DFT results

At the r2SCAN on HSE06 geometries level, a Sr-on-Hf substitution next to a Ti-on-Hf substitution in monoclinic hafnia (charge -1, spin 1/2, about C1 symmetry, nucleus: Hf with 7 O at 2.04 to 2.21 Å, 2.16 Å from the atom with the most spin) (remark: this charge is never the stable one) shows a net spin on the atom (in its Voronoi cell) of -0.006 electrons.

At the r2SCAN+rVV10 level, the reaction Zr(NMe2)3* + F* → Zr vacancy + ZrF(NMe2)3(g) at a top Zr atom (originally bonded to 6 F; already out on the surface, 6.4 Å from its lattice site) on fluorinated monoclinic ZrO2(-111) surface at a F coverage of 18.0 nm⁻² (after surface restructuring, in a cell of 1.33 nm²) (remark: not checked against measurements; the last uptake includes an O atom's return to its site; the surface has many rebuilt forms, and lower ones may exist; the surface is metastable, as it has a lower form) shows a desorption energy of the etch product of 2.88 eV.

At the rev-vdW-DF2 level, the reaction MoO2Cl2* → MoO2Cl* + Cl* on Mo(321) precovered with 16.2 B per nm² (1.11 nm² cell) (remark: this method missed its lab check on clean surfaces' barriers; it may split as it lands; the barrier may be far too high, as the path may not begin at the reactant's lowest pose; the search may have missed a lower arrangement of the layer) shows an activation barrier from the adsorbed reactant of 0.66 eV.

At the HSE06 hybrid DFT level, a La-on-Al substitution next to an Y-on-Al substitution in alpha-aluminum oxide (charge -1, spin 1/2, about C1 symmetry, nucleus: Al with 6 O at 1.83 to 2.01 Å, 2.98 Å from the atom with the most spin) (remark: the isotropic part lacks core polarization) shows a principal ²⁷Al hyperfine value (smallest in size) of 17.6 MHz, a principal ²⁷Al hyperfine value (middle in size) of 18.0 MHz and a principal ²⁷Al hyperfine value (largest in size) of 19.0 MHz.

According to HISS, interstitial Cu near the a-Al2O3/a-InGaZn4O7 interface (site in a-Al2O3 at 1.8 Å from interface no. 1, coordinated by 4 O in the +3 state and by 4 O in the +1 state) (remark: one site in one model; shallow levels aren't counted) has a stable charge with the Fermi level at the VBM of amorphous InGaZn4O7 of 3 e and a stable charge with the Fermi level at the CBM of amorphous InGaZn4O7 of 1 e.

At the rev-vdW-DF2 level, Ni(CO)4_ad on the NiSi(111) facet terminated by both Ni and Si and already bearing CO at a surface density of 6.9 nm⁻² (cell cross-section 1.16 nm^2) (remark: the surface itself rearranges) shows a net Bader charge on the adsorbate of -0.01 e, a work function change on adsorption of -0.20 eV and a highest harmonic wavenumber of the adsorbate of 2103 cm-1.

According to GGA-PBEsol, an individual Hf atom on the (110) surface of Rh (remark: the same calculation in r2SCAN+rVV10 missed its lab check on metal adatoms; one such structure, met by chance) has an adsorption energy from the free atom, once it has entered or rearranged the surface of -9.282 eV.

At the GGA-PBEsol level, tetragonal (P42/nmc) ZrO2 (clamped to the polar phase's (101) plane at 0% biaxial strain, in its own lowest orientation) (remark: the same calculation in r2SCAN+rVV10 missed its lab check) shows an energy relative to the polar Pca21 film of 27.2 meV per formula unit.